* VTiO4 (space group Imm2, No. 44), (010) facet, 7.5-Å-thick slab: SOGGA (remark: doubtful: it includes the strain energy of another functional's geometry) specific surface energy 0.58 J m⁻²
* BaO6Br2 (space group C2/c, No. 15), (110) facet, 12.3-Å-thick slab: MACE-MPA-0 (machine-learned potential) specific surface energy 0.30 J m⁻²